DFT results

According to r2SCAN+rVV10, cubic GaP(110) on a tetragonal CuGaS2(110) substrate has an interfacial work of separation of 1.69 J/m2, a minimum distance across the interface d_min of 2.22 Å and an interface dipole Δ of -0.108 eV.
According to r2SCAN+rVV10, orthorhombic ScAlO3(001) on a cubic BaF2(110) substrate has an interfacial work of separation of 1.04 J/m2, a minimum distance across the interface d_min of 2.02 Å and an interface dipole Δ of 1.95 eV.
At the r2SCAN+rVV10 level, hexagonal K3Sb(0001) on a hexagonal MoSe2(0001) substrate shows an interfacial work of separation of 0.405 J/m2, a minimum distance across the interface d_min of 3.33 Å and an interface dipole Δ of -2.14 eV.
According to r2SCAN+rVV10, the NbRhTe4 bilayer (remark: this method failed a lab check: work of separation) has a work of adhesion of 0.371 J/m2.
At the r2SCAN+rVV10 level, C40 NbGe2(10-11) on a tetragonal ZrO2(001) substrate (remark: this method failed a lab check: work of separation) shows an interfacial work of separation of 1.17 J/m2.
According to r2SCAN+rVV10, bcc Nb(110) on a cubic LaSe(100) substrate has an interfacial work of separation of 1.89 J/m2, a minimum distance across the interface d_min of 2.71 Å and a contact potential of 2.36 eV.
According to r2SCAN+rVV10, I4/m Ti5Se4(100) on R3m BaTiO3(11-20) (remark: this method failed a lab check: work of separation) has an interfacial work of separation of 0.601 J/m2.
At the r2SCAN+rVV10 level, Fm-3m TaN(100) on C2/m TaTe2(20-1) shows an interfacial work of separation of 1.39 J/m2, a minimum distance across the interface d_min of 2.86 Å and a contact potential of -1.98 eV.
According to r2SCAN+rVV10, tetragonal InGaAs2(112) [zincblende (110)] on a cubic MgAl2O4(110) substrate has an interfacial work of separation of 1.12 J/m2, a minimum distance across the interface d_min of 1.94 Å and an interface dipole Δ of 1.00 eV.
According to r2SCAN+rVV10, β-In2S3(001) on a cubic NaCl(100) substrate has an interfacial work of separation of 0.528 J/m2, a minimum distance across the interface d_min of 2.77 Å and an interface dipole Δ of 0.938 eV.
At the r2SCAN+rVV10 level, cubic BaO(100) on a cubic SrO(100) substrate shows an interfacial work of separation of 0.532 J/m2, a minimum distance across the interface d_min of 2.74 Å and an interface dipole Δ of -0.120 eV.
According to r2SCAN+rVV10, Pm-3m CuAu3(111) on P21/c MoO2(010) has an interfacial work of separation of 0.967 J/m2, a minimum distance across the interface d_min of 1.94 Å and a contact potential of -0.891 eV.
According to r2SCAN+rVV10, monoclinic ScAl3N4(010) [wurtzite (11-20)] on a chalcopyrite CaGeN2(100) substrate has an interfacial work of separation of 1.93 J/m2, a minimum distance across the interface d_min of 1.86 Å and an interface dipole Δ of -0.908 eV.
At the r2SCAN+rVV10 level, Fm-3m Pd(111) on Fm-3m Cu(111), fit 2 shows an interfacial work of separation of 3.81 J/m2, a minimum distance across the interface d_min of 2.39 Å and a contact potential of 0.316 eV.
At the r2SCAN+rVV10 level, P6/mmm YCo5(10-10) on P6322 Ni3N(11-21) shows an interfacial work of separation of 3.87 J/m2, a minimum distance across the interface d_min of 1.99 Å and a contact potential of -0.196 eV.
At the r2SCAN+rVV10 level, C2/m TiO(201) on I4/mmm Bi2O2Te(103) (remark: this method failed a lab check: work of separation) shows an interfacial work of separation of 2.59 J/m2.
According to r2SCAN+rVV10, tetragonal BaTiO3(110) on a fluorite CaF2(110) substrate has an interfacial work of separation of 1.14 J/m2, a minimum distance across the interface d_min of 2.24 Å and an interface dipole Δ of 1.42 eV.
At the r2SCAN+rVV10 level, cubic CuI(110) on a cubic ZrOS(110) substrate shows an interfacial work of separation of 0.843 J/m2, a minimum distance across the interface d_min of 2.20 Å and an interface dipole Δ of 0.0194 eV.
At the r2SCAN+rVV10 level, Fm-3m HfO2(110) on Fd-3m CoCr2O4(110) shows an interfacial work of separation of 2.48 J/m2, a minimum distance across the interface d_min of 1.95 Å and an interface dipole Δ of -1.62 eV.
According to r2SCAN+rVV10, monoclinic NbTe2(20-1) on a cubic CdTe(110) substrate (remark: this method failed a lab check: work of separation) has an interfacial work of separation of 0.214 J/m2.
According to r2SCAN+rVV10, I41/amd TiO2(112) on P-4m2 AlInP2(112) [zincblende (110)] has an interfacial work of separation of 0.849 J/m2, a minimum distance across the interface d_min of 1.74 Å and an interface dipole Δ of -0.0448 eV.
At the r2SCAN+rVV10 level, AlB2-type YSi2(10-11) on a tetragonal InGaSb2(100) [zincblende (110)] substrate (remark: this method failed a lab check: work of separation) shows an interfacial work of separation of 0.837 J/m2.
According to r2SCAN+rVV10, monoclinic HfTe3(001) on a hexagonal La(0001) substrate has an interfacial work of separation of 2.09 J/m2, a minimum distance across the interface d_min of 3.21 Å and a contact potential of 1.48 eV.
According to r2SCAN+rVV10, tetragonal Ba2Nb5O9(001) on a cubic TaN(100) substrate has an interfacial work of separation of 1.33 J/m2, a minimum distance across the interface d_min of 2.36 Å and a contact potential of -0.0513 eV.